First-principles data

At the DFT (PBEsol) level, InGaAlSb3 (space group C2221) shows a reciprocal of the direction-averaged inverse hole effective mass of 0.058 m0, an isotropic shear modulus μ (Hill approximation) of 26.61 GPa, a Young's modulus (Voigt–Reuss–Hill average) of 67.60 GPa, a ν (Hill average) of 0.270 and a H_V (empirical estimate) of 4.018 GPa.